Computed values

Compound  Case  Functional  Remark  Result
amorphous InGaZnO4 with an areal OH density of 6.9 groups/nm²  reaction O-ZnEt* + H2O → O-Zn(OH)* + C2H6 (co-reactant's ligand exchange; following O-H* + ZnEt2 → O-ZnEt* + C2H6; the grafted Zn is bonded to two O of the surface), 1.16 nm² surface cell  transition-state theory on rev-vdW-DF2//r2SCAN+rVV10  r2SCAN+rVV10 missed its lab check on barriers; one patch of a glass that a learned potential made; the barrier may be largely the molecule's release from another site  log10 of the reaction rate per free site in s⁻¹ from the gas at 1 Torr and 100 °C -6.9; log10 of the reaction rate per free site in s⁻¹ from the gas at 1 Torr and 200 °C -5.4; log10 of the reaction rate per free site in s⁻¹ from the gas at 1 Torr and 300 °C -4.4; log10 of the reaction rate per free site in s⁻¹ from the gas at 1 Torr and 400 °C -3.7; log10 of the rate coefficient in s⁻¹ for crossing the barrier out of the adsorbed state at 100 °C -5.8; log10 of the rate coefficient in s⁻¹ for crossing the barrier out of the adsorbed state at 200 °C -2.1
α-quartz SiO2(0001) with 9.7 geminal silanols per nm²  etch step (*O)2Si(OH)2 + H2O(g) → (*O)Si(OH)3 + *OH (H2O breaking the Si-O back bond), 1.44 nm² cell  transition-state theory on ωB97M-V//r2SCAN+rVV10 with a CCSD(T) cluster correction  r2SCAN+rVV10 missed its lab check on barriers  log10 of the reaction rate per free site (s⁻¹) from the gas at 1 Torr and 25 °C -24.5; log10 of the reaction rate per free site (s⁻¹) from the gas at 1 Torr and 250 °C -13.2; log10 of the reaction rate per free site (s⁻¹) from the gas at 1 Torr and 600 °C -7.0; log10 of the unimolecular rate constant in s⁻¹ at 25 °C, adsorbed state to transition state -20.6; log10 of the unimolecular rate constant in s⁻¹ at 250 °C, adsorbed state to transition state -6.5; log10 of the unimolecular rate constant in s⁻¹ at 600 °C, adsorbed state to transition state 0.9
chlorine-passivated (2×1) reconstruction of the silicon (001) surface, outside the reaction site  reaction Ge2H6(g) → GeH3* + GeH3* (dissociative adsorption) at the two atoms of one dimer (bare Si and bare Si), 2.36 nm² surface cell  transition-state theory on HSE06-D3(BJ)//r2SCAN+rVV10  r2SCAN+rVV10 missed its lab check on barriers; a lower path may exist  log10 of the reaction rate per free site in s⁻¹ from the gas at 1 Torr and 400 °C 2.1; log10 of the reaction rate per free site in s⁻¹ from the gas at 1 Torr and 600 °C 2.1; log10 of the reaction rate per free site in s⁻¹ from the gas at 1 Torr and 800 °C 2.1; log10 of the reaction rate per free site in s⁻¹ from the gas at 1 Torr and 1000 °C 2.2; log10 of the rate coefficient in s⁻¹ for crossing the barrier out of the adsorbed state at 400 °C 6.5; log10 of the rate coefficient in s⁻¹ for crossing the barrier out of the adsorbed state at 600 °C 8.0
hydrogen-passivated (2×1) reconstruction of the silicon (001) surface, outside the reaction site  reaction SiH2Cl2(g) → SiH2Cl* + Cl* (dissociative adsorption) at the two atoms of one dimer (bare Ge and bare Ge), 2.36 nm² surface cell  transition-state theory on RPBE//r2SCAN+rVV10  r2SCAN+rVV10 missed its lab check on barriers  log10 of the reaction rate per free site in s⁻¹ from the gas at 1 Torr and 400 °C -3.2; log10 of the reaction rate per free site in s⁻¹ from the gas at 1 Torr and 600 °C -2.1; log10 of the reaction rate per free site in s⁻¹ from the gas at 1 Torr and 800 °C -1.4; log10 of the reaction rate per free site in s⁻¹ from the gas at 1 Torr and 1000 °C -0.9
Cl/Ge(111) at a coverage of one Cl on every top-layer Ge atom  etch step (*Ge)3GeCl + H2O(g) → (*Ge)3Ge(OH) + HCl(g) (H2O replacing Cl), 1.25 nm² surface cell  transition-state theory on HSE06-D3(BJ)//r2SCAN+rVV10 with a ωB97M-V cluster correction  r2SCAN+rVV10 missed its lab check on barriers  log10 of the reaction rate per free site in s⁻¹ from the gas phase at 1 Torr and 25 °C -12.7; log10 of the reaction rate per free site in s⁻¹ from the gas phase at 1 Torr and 250 °C -6.7; log10 of the reaction rate per free site in s⁻¹ from the gas phase at 1 Torr and 600 °C -3.3; common logarithm of the rate coefficient in s⁻¹ for crossing the barrier from the adsorbed state at 25 °C -6.1
H-terminated Si(001)-(2×1) apart from the reaction site, with one subsurface Sn atom directly below the reaction site  reaction SiH2Cl2(g) → SiH2Cl* + Cl* (dissociative adsorption) at the two atoms of one dimer (bare Si and bare Si), 2.36 nm² surface cell  transition-state theory on rev-vdW-DF2//r2SCAN+rVV10  r2SCAN+rVV10 missed its lab check on barriers  log10 of the reaction rate per free site in s⁻¹ from the gas at 1 Torr and 400 °C 2.8; log10 of the reaction rate per free site in s⁻¹ from the gas at 1 Torr and 600 °C 2.5; log10 of the reaction rate per free site in s⁻¹ from the gas at 1 Torr and 800 °C 2.4; log10 of the reaction rate per free site in s⁻¹ from the gas at 1 Torr and 1000 °C 2.3; log10 of the rate coefficient in s⁻¹ for crossing the barrier out of the adsorbed state at 400 °C 11.1; log10 of the rate coefficient in s⁻¹ for crossing the barrier out of the adsorbed state at 600 °C 11.2
NH2/NH-terminated β-Si3N4(0001) (6.0 NH2 nm⁻², 6.0 NH nm⁻²)  reaction N-H* + SiH3(NSi2H6) → N-SiH3* + disilazane (first ligand exchange), 1.50 nm² surface cell  transition-state theory on RPBE//r2SCAN+rVV10  r2SCAN+rVV10 missed its lab check on barriers; a higher saddle may lie on the way; a lower path may exist  log10 of the reaction rate per free site in s⁻¹ from the gas at 1 Torr and 100 °C -21.8; log10 of the reaction rate per free site in s⁻¹ from the gas at 1 Torr and 200 °C -17.4; log10 of the reaction rate per free site in s⁻¹ from the gas at 1 Torr and 300 °C -14.4; log10 of the reaction rate per free site in s⁻¹ from the gas at 1 Torr and 400 °C -12.3
clean GaAs(001) beta2(2x4)  reaction PH3(g) → PH2* + H* (dissociative adsorption; PH2 goes to the Ga atom and H to the As atom) at a threefold atom at the trench's edge and the dimer atom that it bears (bare Ga and bare As), 2.55 nm² surface cell  transition-state theory on rev-vdW-DF2//r2SCAN+rVV10  r2SCAN+rVV10 missed its lab check on barriers  log10 of the reaction rate per free site in s⁻¹ from the gas at 1 Torr and 400 °C -1.6; log10 of the reaction rate per free site in s⁻¹ from the gas at 1 Torr and 550 °C -0.8; log10 of the reaction rate per free site in s⁻¹ from the gas at 1 Torr and 700 °C -0.2; log10 of the rate coefficient in s⁻¹ for crossing the barrier out of the adsorbed state at 400 °C 4.2; log10 of the rate coefficient in s⁻¹ for crossing the barrier out of the adsorbed state at 550 °C 5.7; log10 of the rate coefficient in s⁻¹ for crossing the barrier out of the adsorbed state at 700 °C 6.7
hydroxylated β-Ga2O3(010), with 5.8 terminal OH and 5.8 bridging OH per nm²  reaction O-H* + SnBr4 → O-SnBr3* + HBr (first ligand exchange), 1.37 nm² cell  transition-state theory on r2SCAN+rVV10  this method missed its lab check on barriers; a higher saddle may lie on the way; a lower path may exist; the products lie above the transition state  log10 of the reaction rate per free site in s⁻¹ from the gas at 1 Torr and 400 °C 1.3; log10 of the rate coefficient in s⁻¹ for crossing the barrier out of the adsorbed state at 100 °C -6.0; log10 of the rate coefficient in s⁻¹ for crossing the barrier out of the adsorbed state at 200 °C -2.0; log10 of the rate coefficient in s⁻¹ for crossing the barrier out of the adsorbed state at 300 °C 0.6; log10 of the rate coefficient in s⁻¹ for crossing the barrier out of the adsorbed state at 400 °C 2.5
4H-SiC(0001) surface with each topmost Si atom terminated by one H atom  etch step (*C)3SiH + H2O(g) → (*C)2SiH(OH) + *CH (H2O breaking the Si-C back bond), 0.98 nm² surface cell  transition-state theory on HSE06-D3(BJ)//r2SCAN+rVV10  r2SCAN+rVV10 missed its lab check on barriers; on the hexagonally stacked one of this polytype's two terraces  log10 of the reaction rate per free site in s⁻¹ from the gas phase at 1 Torr and 25 °C -35.3; log10 of the reaction rate per free site in s⁻¹ from the gas phase at 1 Torr and 250 °C -19.3; log10 of the reaction rate per free site in s⁻¹ from the gas phase at 1 Torr and 600 °C -10.7; common logarithm of the rate coefficient in s⁻¹ for crossing the barrier from the adsorbed state at 25 °C -29.5
(0001) surface of fluorinated α-Al2O3, 10.2 F atoms/nm²  ligand transfer F* + Hhfac → hfac* + HF, which hands hfac to a top Al atom (originally bonded to 2 O and 2 F), 1.37 nm² surface cell  transition-state theory on ωB97M-V//r2SCAN+rVV10  r2SCAN+rVV10 missed its lab check on barriers; the starting site has a lower form  log10 of the reaction rate per free site (s⁻¹) from the gas at 1 Torr and 250 °C 4.3; log10 of the reaction rate per free site (s⁻¹) from the gas at 1 Torr and 350 °C 3.4; log10 of the unimolecular rate constant in s⁻¹ at 150 °C, adsorbed state to transition state 5.5; log10 of the unimolecular rate constant in s⁻¹ at 250 °C, adsorbed state to transition state 6.8; log10 of the unimolecular rate constant in s⁻¹ at 350 °C, adsorbed state to transition state 7.8
amorphous HfO2 with 6.7×10¹⁴ F atoms/cm²  ligand transfer F* + HCl → Cl* + HF, which hands Cl to a top Hf atom (originally bonded to 5 F and 1 O), 1.19 nm² surface cell  transition-state theory on HSE06-D3(BJ)//r2SCAN+rVV10  r2SCAN+rVV10 missed its lab check on barriers; a lower path may exist; one patch of a glass that a learned potential made; the barrier may be largely the molecule's release from another site; the products lie above the transition state; the surface is metastable, as it has a lower form  log10 of the reaction rate per free site (s⁻¹) from the gas at 1 Torr and 150 °C 2.1; log10 of the reaction rate per free site (s⁻¹) from the gas at 1 Torr and 250 °C 2.1; log10 of the reaction rate per free site (s⁻¹) from the gas at 1 Torr and 350 °C 2.2